Simulation summary

According to PBEsol, the (1 0 0) surface of Ag1 P1 Ru1 Sr1 (P4/nmm, #129) (6.0 Å slab) has a density of states N(E) averaged over approximately E_F ± 0.2 eV of 0.564 states/eV per atom. According to HSE06, Ga6AlAs7 (Imm2) has a computed largest gap near E_F of 1.484 eV and a computed ε(lowest unoccupied) − ε(highest occupied) of 1.484 eV. According to HSE06, Al1 Ga1 In2 Sb4 (P-4m2, #115) has a computed largest gap near E_F of 0.703 eV and a computed ε(lowest unoccupied) − ε(highest occupied) of 0.703 eV. At the r2SCAN+SOC level, a neutral Zn vacancy in MoPd6Zn (P4/mmm) (32-atom cell) shows a density of states N(E) averaged over approximately E_F ± 0.4 eV of 0.652 states/eV per atom. At the HSE06 level, Ru substituting for Fe in Ac2FeN3 (Immm) (1 in 6) (remark: doubtful) shows a computed largest gap near E_F of 0.746 eV and a computed ε(lowest unoccupied) − ε(highest occupied) of 0.746 eV. At the PBEsol level, Be_{Ni} in Ba1 Ni1 O3 (P6_3mc, #186) (sublattice concentration 1/6) (remark: doubtful: a label or description may not fit the structure that was computed) shows a mean distance between the dopant and its 6 nearest neighbours of 1.882 Å. According to HSE06+D3(BJ), a sheet of Hf2 S5 Te3 Zr2 (Pm, #6) (2L) has a vacuum work function of 5.1 eV. According to BEEF-vdW, Ag1 In1 Ni4 (F-43m, #216) (remark: not the ground state; doubtful) has a density of states N(E) averaged over approximately E_F ± 0.4 eV of 0.998 states/eV per atom. At the HSE06 level, the (1 0 0) surface of C2 Nb2 Zr1 (Immm, #71) (4.8 Å slab) shows a computed energy band gap of 0.0 eV. At the PBEsol level, Ge_{C} (site 3 of 3) in C5 Ta3 Zr2 (C2/m, #12) (sublattice concentration 1/15) shows a density of states N(E) averaged over approximately E_F ± 0.4 eV of 0.295 states/eV per atom. According to SCAN+rVV10, As1 Cr1 Te1 (Pca2_1, #29) (remark: doubtful) has a hole effective mass (harmonic mean over directions) of 0.279 m0. At the HSE06 level, the (0 1 0) surface of Cd1 Hg1 Se2 (Cm, #8) (8.7 Å slab) shows a ⟨d_NN⟩ of 2.601 Å, a geometric slab thickness excluding atomic radii of 7.022 Å and a smallest interatomic separation of 2.589 Å. According to r2SCAN, Co3 Ru1 (P-6m2, #187) has a unit cell dimension a of 2.568 Å and a lattice parameter c of 8.119 Å. According to PBEsol+DMFT, the (1 0 0) surface of Cl1 Mo1 O5 P1 Rb1 (P4/nmm, #129) (12.9 Å slab) has a computed energy band gap of 1.2 eV. At the SCAN level, a neutral Nb-on-Ru antisite in Nb3MoRu2 (P4/mmm) (24-atom cell) shows a density of states N(E) averaged over approximately E_F ± 0.4 eV of 0.577 states/eV per atom. At the r2SCAN level, As2 P1 Sr3 (P-62m, #189) shows an average electron effective mass of 0.22 m0.